{"formula": "Ru6LuYC4", "sg": "P6/mmm", "xc": "r²SCAN", "DOS within ~0.4 eV of E_F [states/eV per atom]": 0.382}
{"formula": "In3Au2Pd", "sg": "Cmmm", "case": "-3% biaxial strain in the (100) plane, other dimensions held", "xc": "GGA-PBE", "remark": "doubtful", "DOS within ~0.4 eV of E_F [states/eV per atom]": 0.358}
{"formula": "Mn2Th", "sg": "P6_3/mmc", "case": "spins ferromagnetic", "xc": "r²SCAN", "DOS within ~0.4 eV of E_F [states/eV per atom]": 0.951, "spin polarisation in the vicinity of the Fermi level [%]": -6.52, "largest single-site spin moment (m_max) [μB]": 2.624}
{"formula": "Ti4CuLiS8", "sg": "F-43m", "xc": "WC", "remark": "doubtful", "DOS within ~0.4 eV of E_F [states/eV per atom]": 0.486}
{"formula": "Sn2InAu9", "sg": "P2", "case": "+3.6% biaxial strain in the (001) plane, other dimensions held", "xc": "r²SCAN", "DOS within ~0.4 eV of E_F [states/eV per atom]": 0.317, "average in-plane normal stress (+ tensile, − compressive) [GPa]": 6.456}
{"formula": "ScMg4Ca", "sg": "P-6m2", "xc": "LAK", "DOS within ~0.4 eV of E_F [states/eV per atom]": 0.750}
{"formula": "HfZrN2", "sg": "C2/m", "xc": "revPBE", "DOS within ~0.4 eV of E_F [states/eV per atom]": 0.313}
{"formula": "Co6MgGe3Si3", "sg": "P-6m2", "case": "+1.2% biaxial strain in the (0001) plane", "xc": "GGA-PBEsol", "DOS within ~0.4 eV of E_F [states/eV per atom]": 0.540}